Hf4Os2Al3In3 [P-3m1], 2 + 2 superlattice; DFT-r2SCAN; volume per atom 18.3 Å³ per atom
ZrSeHI, sheet, two layers, parallel, Se over H; rev-vdW-DF2 (remark: doubtful); E_vac − E_VBM 3.18 eV